Fe replacing Ga near the interface of an amorphous Al2O3 layer on amorphous InGa3Zn2O8 (layer: amorphous InGa3Zn2O8, distance from interface 1: 0.4 Å, bonded atoms: 4 O) was studied in HISS (remark: one site in one model; shallow levels aren't counted; includes a wider rearrangement of the stack), where its preferred charge state for a Fermi level at the valence band top of amorphous InGa3Zn2O8 equals 3 e and its stable charge q with the Fermi energy at the amorphous InGa3Zn2O8 conduction-band edge equals -1 e.